Computed values

According to optB88-vdW, trigonal Al2HgSiO6 (space group No. 164) (remark: doubtful: the gap is so narrow that the bands may be inverted) has a harmonic mean of the directional hole effective masses of 1.420 m0.
According to r²SCAN+D3(BJ), rhombohedral Nb2Na2O3S3 (space group No. 146) has a harmonic mean of the directional hole effective masses of 0.908 m0.
According to LDA, MgSnO2 (space group P4mm) (remark: doubtful) has a harmonic mean of the directional hole effective masses of 1.662 m0.
At the LDA level, alpha-selenium(I) bromide (remark: doubtful) shows a harmonic mean of the directional hole effective masses of 1.311 m0.
At the rev-vdW-DF2 level, H2SeO3 (space group P1) (at 2 GPa) shows a harmonic mean of the directional hole effective masses of 2.230 m0.
At the r²SCAN level, monoclinic BST 50/50 (space group No. 6) (+2.4% isotropic strain within the (001) plane) (remark: doubtful) shows a harmonic mean of the directional hole effective masses of 1.264 m0.
According to PBEsol, YInAlN3 (space group P21) (remark: doubtful) has a harmonic mean of the directional hole effective masses of 1.881 m0.
According to PBEsol+U, 4H-zinc monosulfide (+1.5% isotropic strain within the (0001) plane) has a harmonic mean of the directional hole effective masses of 0.398 m0. In experiments on unstrained ZnS (phase not stated), the hole mass is 0.57 m_e (average weighted mass).